NbZr5N5 (space group No. 12) was studied in DFT (r2SCAN), where its volume equals 12.9 Å³/atom.